Computed values

r2SCAN predicts that PbBAsO5 (P31) has a bulk modulus of 91 GPa.